DFT results

1. KAlS2 [No. 119]: DFT-HSE06 calculated energy band gap 3.68 eV
2. Ga3N2As [No. 186]: DFT-r2SCAN ΔH_f -0.24 eV atom⁻¹
3. NiGa2Al6 [No. 189]: DFT-r2SCAN volume 15.8 Å³/atom
4. Cd2BeSSe2 [No. 156]: DFT-PBEsol Debye temperature derived from elastic moduli 231.0 K
5. YAgTe2 [P212121]: DFT-HSE06 lattice constant a 4.580 Å, unit cell dimension b 7.170 Å, lattice parameter c 14.64 Å, mass per unit volume 6.245 g/cm^3, average nearest-neighbor distance ⟨d_NN⟩ 2.914 Å, avg. distance from Y to its 9 NNs 3.293 Å [measured: YAgTe2 (trigonal, CuScS2 type, P3m1): density 6.6 g/cm³ (X-ray)]
6. MnCo2Ni2 [No. 12]: DFT-PBEsol mass per unit volume 9.178 g/cm^3, average nearest-neighbor distance ⟨d_NN⟩ 2.428 Å, lattice constant a 7.702 Å, unit cell dimension b 3.490 Å, lattice parameter c 5.473 Å, β (conventional cell) 134.5 deg
7. LaPdP [I41md]: PET-OMat-S (machine-learned potential) wavenumber of the lowest-lying optical phonon at the Brillouin zone centre (negative if imaginary) 73.19 cm^-1
8. TiOsIrAl [No. 216]: DFT-r2SCAN (remark: without LO-TO splitting) top zone-centre optical mode 335 cm^-1
9. Cs3AuBr2 [No. 139], on the lattice of Cs3AuI2: DFT-r2SCAN wavenumber of the lowest-lying optical phonon at the Brillouin zone centre (negative if imaginary) 20.04 cm^-1, direction-averaged optical dielectric constant 2.567, static refractive index n(0) averaged over directions 1.602, optical anisotropy Δn (n_e − n_o) -0.015
10. Ag2ZnSiSSe3 [Cm]: DFT-PBEsol volume 22.6 Å³/atom
11. CsMgRhCl6 [No. 149]: PET-OMAD-S (machine-learned potential) wavenumber of the lowest-lying optical phonon at the Brillouin zone centre (negative if imaginary) 47.76 cm^-1
12. PdAuPtSn2 [No. 156]: MS1 DOS within ~0.2 eV of E_F 0.347 states/eV per atom